DFT results

| Crystal | Space group | System | Functional | E(ε) − E(0) [meV/atom] | Average of the two in-plane principal stresses (tension taken as positive) [GPa] |
|---|---|---|---|---|---|
| CsTcF₆ | R3̄m | +3% (0001) biaxial strain | PET-OMat-S (machine-learned potential) | 1.532 | 0.361 |